{"compound": "polar dissociation of C2H2(g) to CH⁺ + CH⁻ by electron collision", "system": "parent molecule: acetylene", "method": "r²SCAN-D4//ωB97X-D3(BJ)", "remark": "not checked against measurements", "0 K thermochemical limit for the reaction [eV]": 19.41}